First-principles data

Formula & System & Method & Remark & Quadrupole coupling C_Q of ⁶⁷Zn [MHz] \\
\hline
amorphous InGaZnO4 (cooled at 270 K/ps) & Zn atom (bonded to 4 O; to 5 O without the defect; 3.04 Å from the defect) at an O vacancy holding two H (charge 0; as two H on metals; the missing O was bonded to 1 In, 1 Ga and 2 Zn; nearest metals Ga at 1.9 Å, Zn at 2.1 Å, Zn at 3.1 Å, In at 3.3 Å and In at 3.4 Å) & LAK on r²SCAN geometries & such values missed their lab check; a learned potential made the glass; includes a lasting rearrangement of the glass & 6.3 \\